DFT results

We ran HSE06 hybrid DFT on Zn$_2$MgSrSi$_2$ in P-3m1, #164 and found that its density of states within about 0.2 eV of the Fermi level is 0.084 states/eV per atom.